[DFT (r2SCAN)] Ag solute at the Ru(0001)∥bcc-Ta(110) CSL interface, preferred site, one solute per 0.76 nm², interface cell of 6:5 surface cells, relative rotation 19.5°, strain applied to Ta 0.2% and -1.8% (remark: an idealized interface, with no sites tried inside the Ta): shortest Ag-Ru distance from the solute = 2.69 Å, shortest Ag-Ta distance from the solute = 2.72 Å, Bader charge of the Ag solute = -0.35 e, Voronoi volume of the Ag solute = 15.2 Å³
[HSE06 + one-dimensional multiphonon theory] zinc-blende GaAs in F-43m, As on Ga's site next to interstitial H, net spin 1 μB at charge 0 and 0 μB at charge -1 (remark: one charge is never the lowest (negative U); such values missed their lab check badly, and real capture can be far faster): direct multiphonon capture cross-section at 300 K (electron capture at charge 0) = 4e-15 cm², direct multiphonon capture cross-section at 150 K (electron capture at charge 0) = 2.3e-15 cm², direct multiphonon capture cross-section at 450 K (electron capture at charge 0) = 4.9e-15 cm², direct multiphonon capture coefficient at 300 K (electron capture at charge 0) = 1.9e-07 cm³/s, activation energy of the capture cross-section near 300 K (electron capture at charge 0) = 0.02 eV
[PBE0-D3(BJ)//ωB97X-D3(BJ)] the reactant complex of the gas-phase ligand exchange Ru(acac)2(CO)2 + BH3 → RuH(acac)(CO)2 + BH2OC(CH3)(CHC(CH3)(O)), singlet; acac: acetylacetonate (remark: not checked against measurements): enthalpy at 298 K relative to the separated reactants = -71.6 kJ/mol
[r2SCAN+rVV10//rev-vdW-DF2] cyclo[CCCH2CHCHCHCHCH]_ads → cyclo[CCCH2CHCCHCHCH]_ads + H_ads at the rhodium (100) surface (remark: not checked against measurements): reaction energy (each species adsorbed separately) = -0.04 eV
[r2SCAN on HSE06 geometries] monoclinic ZrO2 in P21/c, Ir on Zr's site, charge +3, spin 2, about C1 symmetry, nucleus: O with 1 Ir at 1.98 Å and 3 Zr at 2.21 to 2.46 Å, 1.98 Å from the atom with the most spin (remark: in a test radical the isotropic part was over 25% off the all-electron value): isotropic ¹⁷O hyperfine coupling a = -5.59 MHz, axial ¹⁷O hyperfine coupling b (A∥ = a + 2b) = -2.93 MHz
[r2SCAN+rVV10] Al2SiO5 in non-crystalline form, reaction Si-O + H2 → Si-H + H-O of one molecule with one Si-O bond, a single Si–O bond of 1.57 Å picked for a low-lying TS, where the attacked Si has 4 O neighbours and the leaving O has 1 Si and 1 Al, inclined at 121° to the bond, with the molecule nearby before it reacts (remark: a learned potential made the glass): distance from the attacked Si to the leaving O = 1.58 Å, distance from the attacked Si to the molecule's attacking H = 3.12 Å, distance from the molecule's attacking H to the transferred H = 0.74 Å, distance from the leaving O to the transferred H = 2.24 Å
[DFT (PBEsol)] lone Nb adatom at a square-microfaceted A step on Re(0001): energy at the step's foot relative to the terrace = -1.168 eV
[ωB97M-V//r2SCAN+rVV10] bare NiO(100), reaction NiCl2(NH3)2* + 2 H* (on O) → Ni vacancy holding 2 H + NiCl2(NH3)2(g) at a top Ni atom (originally bonded to 5 O), 1.38 nm² cell (remark: not checked against measurements; another spin state is close in energy): desorption energy of the etch product = 2.59 eV
[binary-encounter-Bethe (BEB) theory on G0W0 levels//ωB97X-D3(BJ)] gaseous Zr(NMe2)(OH)3, name: (dimethylamido)trihydroxozirconium (remark: not checked against measurements): peak total electron-impact ionization cross section = 19.9 Å², electron energy at the peak of the ionization cross section = 80 eV
[r2SCAN+rVV10] 1T-hafnium disulphide in P-3m1, Pt at an interstitial site (Pt_i) (remark: this charge state isn't settled): distance from the Pt atom to its nearest neighbour, S (charge +2) = 2.40 Å
[hybrid DFT (HSE06)] wurtzite GaN in P63mc, Sc on Ga's site next to Zn on Ga's site, charge 0, spin 1/2, about Cs symmetry, nucleus: Zn with 4 N at 1.97 to 2.22 Å, part of the defect, 2.22 Å from the atom with the most spin (remark: the isotropic part lacks core polarization): principal ⁶⁷Zn hyperfine value (smallest in size) = -38.7 MHz, principal ⁶⁷Zn hyperfine value (middle in size) = -60.8 MHz, principal ⁶⁷Zn hyperfine value (largest in size) = -62.1 MHz
[DFT (r2SCAN)] amorphous In-Ga oxide (In:Ga = 1:2), O atom (bonded to 3 Ga; 2.87 Å from the defect) at an O vacancy holding one H (charge -1; as H on metal; the missing O was bonded to 3 Ga; nearest metals Ga at 2.0 Å, Ga at 2.0 Å, Ga at 2.6 Å, In at 3.2 Å and Ga at 3.3 Å) (remark: such values missed their lab check; a learned potential made the glass; metals trap two of the electrons, and in HSE06 such forms are almost never as stable as charge +1): quadrupole coupling C_Q of ¹⁷O = 5.82 MHz, field-gradient asymmetry η = 0.31